First-principles data

| Compound | Symmetry | Case | Functional | Density of states within about 0.4 eV of the Fermi level [states/eV per atom] |
|---|---|---|---|---|
| TiNi2Si6 | P-3m1 | neutral Ni vacancy, 36-atom cell | HISS | 0.266 |
| Ti<sub>3</sub>HfCN<sub>3</sub> | Amm2 | Zr-for-Ti substitution (next to 1 C and 5 N), doped with 16.7% zirconium | hybrid DFT (HSE06) | 0.271 |